Computed values

According to PET-MAD-S 1.6 (machine-learned potential), NaCl-type GaTe (+4.5% shear deformation between [001] and [110]) has a lowest optical phonon at the zone centre (negative if imaginary) of 61.22 cm⁻¹.
At the r²SCAN level, tetragonal SiSe$_2$ in #122 (at 1.5 GPa) shows a lowest optical phonon at the zone centre (negative if imaginary) of 77.47 cm⁻¹, a mean lattice thermal conductivity at 300 K of 6.907 W/(m K), a lattice thermal conductivity across the c axis at 300 K of 6.186 W/(m K), a lattice thermal conductivity along the c axis at 300 K of 8.348 W/(m K) and a mean lattice thermal conductivity at 300 K with a single isotope of each element of 7.251 W/(m K).
At the PBEsol level, tetragonal Cd$_2$Mg$_2$CsP$_3$ in #99 shows a lowest optical phonon at the zone centre (negative if imaginary) of 38.39 cm⁻¹.
At the PBEsol level, TaMo7 in P4/mmm shows a lowest optical phonon at the zone centre (negative if imaginary) of 136.4 cm⁻¹, a resistivity from phonons at 300 K (in the basal plane) of 6.941 μΩ cm, a resistivity from phonons at 300 K (along c) of 7.238 μΩ cm, an electron-phonon coupling constant λ of 0.308 and an electrons' mean free path at 300 K of 14.09 nm.